harmonic transition-state theory on optB88-vdW//rev-vdW-DF2 predicts that the decomposition of surface-bound MoCl4 to surface-bound MoCl3 and Cl on Mo(110) with 10.7 coadsorbed O atoms per nm² (1.12 nm² cell) (remark: the same calculation in rev-vdW-DF2 missed its lab check on clean surfaces' barriers; the layer has a lower arrangement that the search missed; may be too fast, as any rise to the separated fragments isn't counted) has a log10(reaction probability per collision from the gas) at 300 °C, site blocking by the layer ignored of 0.0.